Calculated properties

W3Si4 (I4/mmm, #139) was studied in MS0, where its electronic DOS in a window of about ±0.2 eV centered on the Fermi energy equals 0.154 states/eV per atom.
Within DFT (LDA), ZrIrPtZn (I-4m2, #119) is found to have an electronic DOS in a window of about ±0.2 eV centered on the Fermi energy of 0.318 states/eV per atom and a mean Fermi velocity ⟨v_F⟩ of 7.261 10⁵ m/s.
Within DFT-HSE06, NiTe (Cmcm, #63) is found to have an electronic DOS in a window of about ±0.2 eV centered on the Fermi energy of 0.407 states/eV per atom and a mean Fermi velocity ⟨v_F⟩ of 5.908 10⁵ m/s.
Cu (-2% uniaxial strain along [001]) was studied in DFT-HSE06, where its electronic DOS in a window of about ±0.2 eV centered on the Fermi energy equals 0.223 states/eV per atom and its mean Fermi velocity ⟨v_F⟩ equals 14.54 10⁵ m/s.
LuCo2Ge2 (I4/mmm, #139) was studied in HSEsol, where its electronic DOS in a window of about ±0.2 eV centered on the Fermi energy equals 0.224 states/eV per atom.
MgZrNi2 (Fm-3m) (+2.25% shear strain between [001] and [110]) was studied in DFT-HSE06, where its electronic DOS in a window of about ±0.2 eV centered on the Fermi energy equals 0.537 states/eV per atom, its mean Fermi velocity ⟨v_F⟩ equals 6.173 10⁵ m/s, its elastic strain energy equals 1.288 meV atom⁻¹ and its shearing stress (τ) equals 1.291 GPa.
Within vdW-DF2, Ca2HfZrP4 (P2/m, #10) is found to have an electronic DOS in a window of about ±0.2 eV centered on the Fermi energy of 0.116 states/eV per atom.
Within DFT-PBEsol, YB (R-3m, #166) is found to have an electronic DOS in a window of about ±0.2 eV centered on the Fermi energy of 0.767 states/eV per atom, a mean Fermi velocity ⟨v_F⟩ of 3.416 10⁵ m/s, a Drude ħω_p (rms average over x, y and z) of 4.268 eV, an intraband plasma energy for polarisation parallel to the basal plane of 4.800 eV, a Drude plasma energy ħω_p along the c axis of 2.927 eV and a directionally averaged resistivity–mean free path product of 10.85 10⁻¹⁶ Ω m².
AgNiSb2 (P-3m1, #164) was studied in DFT-PBEsol, where its electronic DOS in a window of about ±0.2 eV centered on the Fermi energy equals 0.356 states/eV per atom, its mean Fermi velocity ⟨v_F⟩ equals 7.514 10⁵ m/s, its Drude ħω_p (rms average over x, y and z) equals 5.691 eV, its intraband plasma energy for polarisation parallel to the basal plane equals 6.231 eV, its Drude plasma energy ħω_p along the c axis equals 4.416 eV and its directionally averaged resistivity–mean free path product equals 13.41 10⁻¹⁶ Ω m².
Within DFT-PBEsol, CoNiCu8 (P2/m, #10) is found to have an electronic DOS in a window of about ±0.2 eV centered on the Fermi energy of 0.591 states/eV per atom, a spin polarisation near the Fermi level of -42.10 %, a Voigt–Reuss–Hill shear modulus of 68.50 GPa, a Young's modulus E in the Hill approximation of 182.4 GPa, a maximum site-projected spin moment of 1.521 μB and a Voigt-Reuss-Hill Poisson ratio ν_VRH of 0.331.
AgZr3 (I4/mmm, #139) was studied in DFT-r2SCAN, where its electronic DOS in a window of about ±0.2 eV centered on the Fermi energy equals 1.148 states/eV per atom, its mean Fermi velocity ⟨v_F⟩ equals 2.897 10⁵ m/s, its directionally averaged resistivity–mean free path product equals 12.15 10⁻¹⁶ Ω m², its resistivity–mean free path product in the basal plane equals 11.73 10⁻¹⁶ Ω m² and its product of resistivity and electron mean free path along the c direction equals 13.08 10⁻¹⁶ Ω m².
BaCuAl6 (P4/mmm, #123) was studied in DFT (LDA), where its electronic DOS in a window of about ±0.2 eV centered on the Fermi energy equals 0.285 states/eV per atom.
Within SG4, MoNi3 (Pmmm, #47) is found to have an electronic DOS in a window of about ±0.2 eV centered on the Fermi energy of 1.049 states/eV per atom and a mean Fermi velocity ⟨v_F⟩ of 2.872 10⁵ m/s.
Within DFT-r2SCAN, NbW2MoB4 (Amm2, #38) is found to have an electronic DOS in a window of about ±0.2 eV centered on the Fermi energy of 0.342 states/eV per atom.
Within SG4, MgWPd6 (P4/mmm) is found to have an electronic DOS in a window of about ±0.2 eV centered on the Fermi energy of 0.354 states/eV per atom.
Within DFT-HSE06, Hf2Ga (I4/mmm, #139) is found to have an electronic DOS in a window of about ±0.2 eV centered on the Fermi energy of 0.287 states/eV per atom and a mean Fermi velocity ⟨v_F⟩ of 7.557 10⁵ m/s.